We ran HSE06 hybrid DFT on zinc-blende CdTe (F-43m) (+1.5% shear strain between [001] and [110]) and found that its wavenumber of the lowest-lying optical phonon at the Brillouin zone centre (negative if imaginary) is 135.7 1/cm.